rev-vdW-DF2//r²SCAN+rVV10 gives the reaction Sn(HCOO)4* → Sn vacancy + Sn(HCOO)4(g) at a top Sn atom (originally bonded to 6 F) on SnF4 (001) surface (surface unit cell of 1.65 nm²) (remark: not checked against measurements; a state may be metastable) an E_des(etch product) of 3.00 eV. rev-vdW-DF2//r²SCAN+rVV10 predicts that the reaction Al(C2H5)3* → Al vacancy + Al(C2H5)3(g) at a top Al atom (originally bonded to 5 F) on (11-20) surface of α-AlF3 (surface unit cell of 1.39 nm²) (remark: not checked against measurements; a state may be metastable) has an E_des(etch product) of 1.89 eV. HSE06-D3(BJ)//r²SCAN+rVV10 predicts that the reaction Zr(dmae)2* + 2 F* → ZrF2(dmae)2(g) (dmae = 2-dimethylaminoethoxide) at the added Zr atom (originally bonded to 6 F) on β-ZrF4(100) with one added ZrF4 unit (1.54 nm² cell) (remark: not checked against measurements) has an E_des(etch product) of 3.10 eV. RPBE//r²SCAN+rVV10 gives the reaction Zr* + 4 F* → Zr vacancy + ZrF4(g) at a top Zr atom (originally bonded to 6 F; already out on the surface, 6.4 Å from its lattice site) on fluorinated monoclinic ZrO2(-111), with 18.0 F per nm² (in a rebuilt form of the surface, 1.33 nm² cell) (remark: not checked against measurements; the surface has many rebuilt forms, and lower ones may exist; the surface is metastable, as it has a lower form) an E_des(etch product) of 0.90 eV.